Simulation summary

a-InGaZnO4 (cooling rate 270 K/ps), In atom (bonded to 4 O; 3.58 Å from the defect) at an O vacancy (charge 0; the missing O was bonded to 2 In and 2 Zn; nearest metals In at 1.4 Å, Zn at 2.0 Å, Zn at 2.0 Å, Zn at 3.3 Å and Ga at 3.3 Å)
functional: LAK on r²SCAN geometries
remark: such values missed their lab check, which had only other elements; a learned potential made the glass; the structure isn't a minimum in HSE06; includes a lasting rearrangement of the glass
quadrupole coupling C_Q of ¹¹⁵In: 138 MHz